Calculated properties

Formula & Space group & Case & Functional & Electron affinity (EA) [eV] & experiment \\
\hline
La2MgO4 & Cmce & (111) surface, ending in Mg2O2 over O, from the bulk band edges & r2SCAN meta-GGA & 1.7 & - \\
barium tin sulfide BaSn2S5 & Pccn, orthorhombic & (011) slab, terminated by S over S and S, from the bulk band edges & HSE06 hybrid DFT & 4.1 & - \\
InCdPS & R3m, rhombohedral & (01-18) slab, terminated by InCdPS over InCdPS, from the bulk band edges & r²SCAN+rVV10 & 4.5 & - \\
cubic ZrO2 & - & (111) slab, terminated by O over Zr, from the bulk band edges & r2SCAN meta-GGA & 3.2 & ZrO2 (phase not stated): electron affinity 2.5 eV \\
Ba2Ru7O18 & P-1 & (010) surface, ending in half a plane of RuO2 over O, from the bulk band edges & r2SCAN meta-GGA & 5.4 & - \\
Al4Mg2Si5O18 & Cccm, orthorhombic & (110) slab, terminated by a half-occupied layer of Al2Si2 over 4 O, from the bulk band edges & r2SCAN meta-GGA & 1.9 & - \\
calcium palladium platinum oxide CaPdPt2O6 & Cmmm, orthorhombic & (021) slab, terminated by 2 O over O, from the bulk band edges & r2SCAN meta-GGA & 4.6 & - \\
Ca4P2Te & I-42d, tetragonal & (100) slab, terminated by a half-occupied layer of Te over 2 Ca, from the bulk band edges & r²SCAN+rVV10 & 2.3 & - \\